DFT results

Formula & System & Functional & Density of states within about 0.2 eV of the Fermi level [states/eV per atom] \\
\hline
A15 trivanadium silicide & 12 GPa & BLYP & 1.578 \\